crystal & case & theory & remark & result & measured \\
\hline
hexagonal NiAs(10$\bar{1}$0) on cubic In$_2$O$_3$(110) & - & r²SCAN+rVV10 with HSE06 band edges & this method failed a lab check: a barrier's change between two metals on one substrate & barrier height Φ$_{Bn}$ -0.39 eV; barrier height Φ$_{Bp}$ 2.99 eV & - \\
6H-SiC(0001) covered by TiTe & - & r²SCAN with HSE06 band edges & this method failed its lab check & barrier height Φ$_{Bn}$ 0.42 eV; barrier height Φ$_{Bp}$ 2.49 eV & - \\
CuAu(101) on NaCl(110) (rock salt structure) & - & r²SCAN+rVV10 with HSE06 band edges & - & barrier height Φ$_{Bn}$ 3.05 eV & - \\
MgCO$_3$(10$\bar{1}$4) (calcite structure)/Au(001) interface & - & r²SCAN+rVV10 with HSE06 band edges & - & barrier height Φ$_{Bn}$ 3.30 eV & - \\
BAs(110) covered by YNi & - & r²SCAN with HSE06 band edges & this method failed its lab check & barrier height Φ$_{Bn}$ 1.40 eV; barrier height Φ$_{Bp}$ 0.36 eV & - \\
P63/mmc Zr(10-10) on P-1 Fe3Al2Si3(001) & - & r²SCAN+rVV10 with HSE06 band edges & this method failed a lab check: a barrier's change between two metals on one substrate & barrier height Φ$_{Bn}$ 0.81 eV; barrier height Φ$_{Bp}$ 0.20 eV & - \\
AlB2-type YSi$_2$(10$\bar{1}$1) on monoclinic Nb$_2$O$_5$(100) & - & r²SCAN+rVV10 with HSE06 band edges & this method failed a lab check: a barrier's change between two metals on one substrate & barrier height Φ$_{Bn}$ 0.30 eV; barrier height Φ$_{Bp}$ 3.81 eV & - \\
tetragonal NbPd$_3$(101) on orthorhombic GeAsSe(001) & - & r²SCAN+rVV10 with HSE06 band edges & this method failed a lab check: a barrier's change between two metals on one substrate & barrier height Φ$_{Bn}$ 1.10 eV; barrier height Φ$_{Bp}$ 1.17 eV & - \\
monolayer PdS$_2$ in contact with Pt$_3$Sn(111) & - & r²SCAN+rVV10 with HSE06 band edges & this method failed a lab check: a barrier's change between two contacts, against spectra & barrier height Φ$_{Bn}$ 0.668 eV; barrier height Φ$_{Bp}$ 1.569 eV & - \\
cubic ScPd$_3$(100) on trigonal CaMg$_2$Sb$_2$(0001) & - & r²SCAN+rVV10 with HSE06 band edges & this method failed a lab check: a barrier's change between two metals on one substrate & barrier height Φ$_{Bn}$ 0.55 eV; barrier height Φ$_{Bp}$ 0.63 eV & - \\
SiGe(110) covered by CaSn$_3$ & - & r²SCAN with HSE06 band edges & this method failed its lab check & barrier height Φ$_{Bn}$ 0.83 eV; barrier height Φ$_{Bp}$ 0.20 eV & - \\
LiNbO$_3$(11$\bar{2}$0) (lithium niobate structure)/Cd(0001) interface & - & r²SCAN+rVV10 with HSE06 band edges & - & barrier height Φ$_{Bn}$ 0.54 eV & - \\
Ge(110) covered by ZrNi & - & r²SCAN with HSE06 band edges & this method failed its lab check & barrier height Φ$_{Bn}$ 0.49 eV; barrier height Φ$_{Bp}$ 0.17 eV & - \\
trigonal Ta$_2$C(01$\bar{1}$1) on cubic GaAs(110) & - & r²SCAN+rVV10 with HSE06 band edges & this method failed a lab check: a barrier's change between two metals on one substrate & barrier height Φ$_{Bn}$ 0.33 eV; barrier height Φ$_{Bp}$ 0.98 eV & - \\
silicon substituting for gallium at the Au(001)/GaAs(001) interface & 2D concentration of 1.56×10¹⁴ atoms per cm² & HSE06 & a lone dopant may differ; an idealized interface; the same calculation in r2SCAN failed its lab check on Si and Ge & n-type Schottky barrier height 0.66 eV; barrier height for hole injection from the contact 0.69 eV & - \\
GaN(10$\bar{1}$0) covered by Al & - & r²SCAN with HSE06 band edges & this method failed its lab check & barrier height Φ$_{Bn}$ 0.59 eV; barrier height Φ$_{Bp}$ 2.56 eV & Al on GaN: Schottky barrier for electrons = 0.8 eV (n-type, chemically cleaned, air-exposed, SXPS), Schottky barrier for holes = 2.5 eV (chemically cleaned, air-exposed surface, SXPS) \\